| compound | space group | system | theory | result | experimental value |
|---|---|---|---|---|---|
| c-boron nitride | - | uniaxial strain ∥ [111]: -0.5% | r²SCAN | lattice constant a 3.608 Å; density 3.509 g/cm³; mean distance to the nearest neighbour 1.557 Å; shortest distance from N to its first shell of neighbours 1.557 Å; longest distance from N to its first shell of neighbours 1.564 Å; mean transverse strain 0.038 % | unstrained BN (zincblende, F-43m): a = 3.615 Å (298 K), density 3.49 g/cm³ (ceramic, sintered compact) |
| Fr2CdTe2 | Ibam | - | r²SCAN | lattice constant a 8.128 Å; lattice constant b 15.78 Å; lattice constant c 7.535 Å; density 5.594 g/cm³; mean distance to the nearest neighbour 3.315 Å | - |